Simulation summary

[detailed balance with unit sticking on r²SCAN+rVV10//rev-vdW-DF2] NO/Mo(111) (remark: the same calculation in rev-vdW-DF2 missed its lab check on binding energies): log10(k_des/s⁻¹) at 200 °C = -21.1, log10(k_des/s⁻¹) at 300 °C = -14.5, log10(k_des/s⁻¹) at 400 °C = -9.8
[r²SCAN] InP (F-43m), ordered alloy with Ga on 1 of 4 In sites, neutral In3GaP4 cell of symmetry P-43m, in shear on (111) along [11-2], other stresses relaxed: interatomic distance of the most elongated In-P neighbor pair at 38.5% applied shear strain = 2.661 angstrom, interatomic distance of the most elongated In-P neighbor pair at 42% applied shear strain = 2.687 angstrom, interatomic distance of the most elongated In-P neighbor pair at 45.5% applied shear strain = 2.731 angstrom
[ωB97M-V/SMD//B3LYP-D4] rupture of the Si–N linkage of Si(OH)₃–NH₂ (a molecular model of silicon nitride) on reaction with the F⁻ ion in water, microsolvated by 3 extra waters, 1 mol/L etchant, associative route (remark: this method missed its lab check): ΔG of the reactant complex vs. separated reactants (25 °C) = 17.5 kJ/mol, Gibbs energy of activation Δ‡G for TS1 measured from the isolated reactants (formation of the Si-F bond, 25 °C) = 37.2 kJ/mol, ΔG of the first intermediate (adduct) vs. separated reactants at 25 °C = 30.3 kJ/mol, TS2 free energy referenced to the free reactants (H-transfer step, T = 25 °C) = 46.0 kJ/mol, ΔG(IM2) relative to isolated reactants (adduct, T = 25 °C) = 26.9 kJ/mol, ΔG(TS3, H transfer) vs. separated reactants at 25 °C = 29.8 kJ/mol
[r²SCAN+rVV10] α-cristobalite SiO2(101) with 4.9 single silanols per nm², reaction Zr-O-H* + HfCl4 → Zr-O-HfCl3* + HCl (next cycle's ligand exchange; following O-H* + ZrCl4 → O-ZrCl3* + HCl and then O-ZrCl3* + H2O → O-ZrCl2(OH)* + HCl and then O-ZrCl2(OH)* + H2O → O-ZrCl(OH)2* + HCl and then O-ZrCl(OH)2* + H2O → O-Zr(OH)3* + HCl; the grafted Zr is bonded to one O and one OH of the surface), 1.63 nm² cell: zero-point vibrational energy (ZPVE) correction to the barrier height, measured from the adsorbed state = -0.10 eV, ΔZPE of the transition state relative to the separated reactants = -0.02 eV, change in zero-point energy on adsorption, before reaction = 0.08 eV, zero-point energy correction to the reaction energy from the separated reactants to the separated products = -0.04 eV